Computed values

Q: What does ωB97X-D3(BJ) give for the vapor-phase reaction of the amidinate Ir(Me-amd)(CO)2 with SiH2Cl2 yielding IrH(Me-amd)(SiHCl2)(CO)2 (Me-amd: N,N'-dimethylacetamidinate)?
A: The ΔS_rxn at 298 K and 1 bar is -181.2 J/(mol K) and the reaction zero-point energy change ΔE_ZPE is 4.7 kJ mol⁻¹.